| Crystal | Symmetry | Theory | Remark | Computed band gap [eV] | observed |
|---|---|---|---|---|---|
| NaMnInBr4 | P21/m | DFT-HSE06 | - | 3.8 | - |
| Hg2Mg2SF6 | Fd-3m, No. 227 | DFT-HSE06 | - | 4.3 | - |
| C12H10N2 | Pc, No. 7 | DFT-HSE06 | - | 3.2 | - |
| Nb3Cs4Si4O17 | C2/m, No. 12 | DFT-HSE06 | - | 0.8 | - |
| C6H18Cl2N18NiO4 | P3, No. 143 | DFT-HSE06 | - | 5.5 | - |
| UNaCs2Br6 | Fm-3m, No. 225 | DFT-HSE06 | - | 3.0 | - |
| Ga2MgTe4 | P-42m, No. 111 | DFT-HSE06 | - | 1.5 | - |
| Sn3AlNi12 | P4/mmm, No. 123 | DFT-r2SCAN | - | 0.0 | - |
| τ7-Al3Fe2Si3 | - | DFT-HSE06 | - | 0.0 | - |
| RuNi | Pmmn, No. 59 | DFT-r2SCAN | - | 0.0 | - |
| TaYPb2O6 | C2/m, No. 12 | DFT-r2SCAN | - | 2.5 | - |
| hafnium titanate | P2/c, No. 13 | GW (G0W0@r²SCAN) | - | 5.1 | HfTiO4 (orthorhombic, Pbcn): optical gap = 3.42 eV (film, as deposited, indirect allowed transition, XPS Hf:Ti 0.48:0.52, optical absorption) |
| W3MoTe2Se4S2 | P3m1 | DFT-HSE06 | - | 0.2 | - |
| Pr8B7Cl7 | P-1, No. 2 | DFT-HSE06 | 4f levels left out | 0.0 | - |
| Sc2ZrNi9 | P63/mmc | DFT-r2SCAN | - | 0.0 | - |
| K3RbCs2F6 | C2/m, No. 12 | DFT-HSE06 | - | 7.7 | - |